Simulation summary

Y5ThN4 (C2/m) was studied in DFT-r2SCAN, where its elongation of the equilibrium shape equals 1.03, its flatness of the equilibrium shape equals 1.049, its share of the equilibrium shape on its main form of face equals 61 %, its mean surface energy of the equilibrium shape equals 1.06 J/m², its formation energy of a 5 nm particle equals -1.272 eV per atom and its sphericity of the equilibrium shape equals 0.83.
chalcopyrite ZnGeP2 (I-42d) was studied in r2SCAN+rVV10, where its elongation of the equilibrium shape equals 1.019, its flatness of the equilibrium shape equals 1, its share of the equilibrium shape on its main form of face equals 34 %, its mean surface energy of the equilibrium shape equals 1.09 J/m², its formation energy of a 5 nm particle equals -0.112 eV per atom and its sphericity of the equilibrium shape equals 0.96.
Within DFT-r2SCAN, YTi4N5 (I4/m, No. 87) is found to have an elongation of the equilibrium shape of 1, a flatness of the equilibrium shape of 1.13, a share of the equilibrium shape on its main form of face of 64 %, a mean surface energy of the equilibrium shape of 1.152 J/m², a formation energy of a 5 nm particle of -1.686 eV per atom and a sphericity of the equilibrium shape of 0.80.
BaGa3Sn (I4mm) was studied in r2SCAN+rVV10, where its elongation of the equilibrium shape equals 1.01, its flatness of the equilibrium shape equals 1, its share of the equilibrium shape on its main form of face equals 35 %, its mean surface energy of the equilibrium shape equals 0.76 J/m², its formation energy of a 5 nm particle equals -0.344 eV per atom and its sphericity of the equilibrium shape equals 0.94.
Ca8Bi5Te (I-4) was studied in r2SCAN+rVV10, where its elongation of the equilibrium shape equals 1, its flatness of the equilibrium shape equals 1.014, its mean surface energy of the equilibrium shape equals 0.74 J/m², its formation energy of a 5 nm particle equals -1.000 eV per atom and its sphericity of the equilibrium shape equals 0.97.
Within DFT-r2SCAN, Zr2MoSi2 (P4/mbm) is found to have an elongation of the equilibrium shape of 1, a flatness of the equilibrium shape of 1, a mean surface energy of the equilibrium shape of 2.244 J/m², a formation energy of a 5 nm particle of -0.542 eV per atom and a sphericity of the equilibrium shape of 0.96.
Hf6CN2 (P-31m, No. 162) was studied in DFT-r2SCAN, where its elongation of the equilibrium shape equals 1.02, its flatness of the equilibrium shape equals 1, its share of the equilibrium shape on its main form of face equals 53 %, its mean surface energy of the equilibrium shape equals 2.017 J/m², its formation energy of a 5 nm particle equals -0.893 eV per atom and its sphericity of the equilibrium shape equals 0.90.
Within r2SCAN+rVV10, TiWRe (Cmcm, No. 63) is found to have an elongation of the equilibrium shape of 1.05, a flatness of the equilibrium shape of 1, a mean surface energy of the equilibrium shape of 3.661 J/m², a formation energy of a 5 nm particle of 0.082 eV per atom and a sphericity of the equilibrium shape of 0.95.
Within r2SCAN+rVV10, Th3As4 (I-43d, No. 220) is found to have an elongation of the equilibrium shape of 1, a flatness of the equilibrium shape of 1, a mean surface energy of the equilibrium shape of 1.38 J/m², a formation energy of a 5 nm particle of -1.303 eV per atom and a sphericity of the equilibrium shape of 0.985.
Within DFT-r2SCAN, Na4US5 (I4/m, No. 87) is found to have an elongation of the equilibrium shape of 1.22, a flatness of the equilibrium shape of 1, a share of the equilibrium shape on its main form of face of 71 %, a mean surface energy of the equilibrium shape of 0.30 J/m², a formation energy of a 5 nm particle of -1.386 eV per atom and a sphericity of the equilibrium shape of 0.80.
Within r2SCAN+rVV10, Y2SnTe (P4/mmm) is found to have an elongation of the equilibrium shape of 1.06, a flatness of the equilibrium shape of 1, a share of the equilibrium shape on its main form of face of 68 %, a mean surface energy of the equilibrium shape of 0.745 J/m², a formation energy of a 5 nm particle of -1.077 eV per atom and a sphericity of the equilibrium shape of 0.81.
Within DFT-r2SCAN, ZrSiO4 (I4_1/amd, No. 141) is found to have an elongation of the equilibrium shape of 1.44, a flatness of the equilibrium shape of 1, a share of the equilibrium shape on its main form of face of 54 %, a mean surface energy of the equilibrium shape of 1.313 J/m², a formation energy of a 5 nm particle of -3.301 eV per atom and a sphericity of the equilibrium shape of 0.89.
Within r2SCAN+rVV10, PbY4Te3 (I4/mmm, No. 139) is found to have an elongation of the equilibrium shape of 1.03, a flatness of the equilibrium shape of 1, a mean surface energy of the equilibrium shape of 0.65 J/m², a formation energy of a 5 nm particle of -1.243 eV per atom, a sphericity of the equilibrium shape of 0.81 and a share of the equilibrium shape on {001} of 31.9 %.
orthorhombic CaZrO3 (Pnma, No. 62) was studied in DFT-r2SCAN, where its elongation of the equilibrium shape equals 1.04, its flatness of the equilibrium shape equals 1.01, its share of the equilibrium shape on its main form of face equals 43 %, its mean surface energy of the equilibrium shape equals 1.36 J/m², its formation energy of a 5 nm particle equals -3.455 eV per atom and its sphericity of the equilibrium shape equals 0.939.
orthorhombic Mo2C was studied in DFT-r2SCAN, where its elongation of the equilibrium shape equals 1.04, its flatness of the equilibrium shape equals 1.05, its share of the equilibrium shape on its main form of face equals 33 %, its mean surface energy of the equilibrium shape equals 2.82 J/m², its formation energy of a 5 nm particle equals 0.143 eV per atom and its sphericity of the equilibrium shape equals 0.95.
Within r2SCAN+U, MnSiF6 (R-3, No. 148) is found to have an elongation of the equilibrium shape of 1.08, a flatness of the equilibrium shape of 1, a share of the equilibrium shape on its main form of face of 99 %, a mean surface energy of the equilibrium shape of 0.41 J/m², a formation energy of a 5 nm particle of -3.239 eV per atom and a sphericity of the equilibrium shape of 0.808.